According to PBE0-D3(BJ)//ωB97X-D3(BJ), the gas-phase dissociative electron attachment e⁻ + 4-NCC6H4NH2 → C7H5N2⁻ (SMILES N#Cc1ccc([NH])cc1) + H (parent molecule: 4-aminobenzonitrile) (remark: not checked against measurements) has a thermochemical threshold energy at 0 K of 1.46 eV.
At the r2SCAN-D4//ωB97X-D3(BJ) level, the gas-phase electron-impact dissociative ionization ScI2(OH) + e⁻ → OH⁺ + ScI2 + 2e⁻ (remark: not checked against measurements) shows a thermochemical threshold energy at 0 K of 18.55 eV.
At the ωB97M-V//ωB97X-D3(BJ) level, the gas-phase dissociative ionization e⁻ + MoCpCl(CO)2 → MoCp(CO)2 + Cl⁺ + 2 e⁻ (remark: not checked against measurements; a ground state's spin is unsure) shows a thermochemical threshold energy at 0 K of 16.94 eV.
At the ωB97M-V//ωB97X-D3(BJ) level, the gas-phase EI fragmentation pathway MgF(NH2) + e⁻ → Mg(NH2) + F⁺ + 2e⁻ (remark: not checked against measurements) shows a thermochemical threshold energy at 0 K of 23.56 eV.
At the B2GP-PLYP-D3(BJ)//ωB97X-D3(BJ) level, the gas-phase dissociative ionization e⁻ + SiMe3(SH) → SiMe2(SH) + CH3⁺ + 2 e⁻ (remark: not checked against measurements) shows a thermochemical threshold energy at 0 K of 13.55 eV.
At the ωB97M-V//ωB97X-D3(BJ) level, the Br-loss channel forming TaO⁻ in DEA to gaseous TaOBr (remark: not checked against measurements; a ground state's spin is unsure) shows a thermochemical threshold energy at 0 K of 2.74 eV.
At the r2SCAN-D4//ωB97X-D3(BJ) level, the gas-phase electron-impact dissociative ionization LaCl3(OH2) + e⁻ → H2O⁺ + LaCl3 + 2e⁻ (remark: not checked against measurements) shows a thermochemical threshold energy at 0 K of 13.33 eV.
According to PBE0-D3(BJ)//ωB97X-D3(BJ), the gas-phase electron-impact dissociative ionization MnCl(CO)3 + e⁻ → CO⁺ + MnCl(CO)2 + 2e⁻ (remark: not checked against measurements) has a thermochemical threshold energy at 0 K of 14.74 eV.